At the PET-MAD, in a cluster expansion on structures that the potential relaxed and DFT didn't level, orthorhombic SrAg10Al2 (Fmmm) (pair: Ag Al) shows an ordering energy by a learned potential's cluster expansion of 24 meV per atom.